Simulation summary

Task: estimate the r2SCAN meta-GGA result for tetragonal intermetallic Ti$_{3}$Ga$_{4}$ (space group I4/mmm).
Answer: ρ 6.27 g/cm³, energy above the convex hull of competing phases 51 meV/atom, cohesive energy per atom 4.09 eV atom⁻¹ and electronic DOS g(E$_{F}$) 0.69 per eV per atom

Q: What does r²SCAN+rVV10 give for rhombohedral sodium magnesium arsenide (NaMgAs) (space group R$\bar{3}$m)?
A: The ρ is 2.94 g/cm³ and the cohesive energy per atom is 2.77 eV atom⁻¹.

Task: estimate the r²SCAN+U result for orthorhombic calcium chromium rhodium oxide (CaCrRhO$_{4}$) (space group Imma).
Answer: ρ 5.11 g/cm³ and energy above the convex hull of competing phases 61 meV/atom

Q: What does r²SCAN+U give for triclinic lithium iron molybdenum oxide (Li$_{2}$Fe$_{2}$MoO$_{5}$) (space group P$\bar{1}$)?
A: The ρ is 5.15 g/cm³ and the energy above the convex hull of competing phases is 24 meV/atom.

Task: estimate the r²SCAN+rVV10 result for hexagonal potassium lithium tungstate (space group P6$_{3}$).
Answer: ρ 4.12 g/cm³, energy above the convex hull of competing phases 28 meV/atom and cohesive energy per atom 5.58 eV atom⁻¹

Task: estimate the r²SCAN+rVV10 result for rhombohedral iron vanadium oxide (FeVO$_{3}$) (space group R$\bar{3}$).
Answer: ρ 5.20 g/cm³, energy above the convex hull of competing phases -4 meV/atom, cohesive energy per atom 5.92 eV atom⁻¹ and electronic DOS g(E$_{F}$) 0.22 per eV per atom

Q: What does r²SCAN+rVV10 give for tetragonal cesium cobalt chloride (Cs$_{3}$CoCl$_{5}$) (space group I4/mcm)?
A: The ρ is 3.55 g/cm³, the energy above the convex hull of competing phases is -1 meV/atom and the cohesive energy per atom is 3.52 eV atom⁻¹.

Q: What does r²SCAN+rVV10 give for Mn3Rh3PdSn (space group R3m)?
A: The ρ is 9.85 g/cm³, the cohesive energy per atom is 5.01 eV atom⁻¹ and the electronic DOS g(E$_{F}$) is 0.185 per eV per atom.